(110) V2MoPd surface (P4/mmm), slab thickness = 10.8 Å | r²SCAN+SOC | density of states within about 0.2 eV of the Fermi energy 1.008 states/eV per atom